We ran DFT (r2SCAN) on Sm<sub>2</sub>ReC<sub>2</sub> (space group No. 62) and found that its heat of formation is -0.47 eV per atom. When Sm6US12 (space group R-3) is calculated with r²SCAN+rVV10 (remark: 4f levels left out), the formation energy E<sub>f</sub> calculated with spin–orbit coupling (SOC) is -2.166 eV per atom.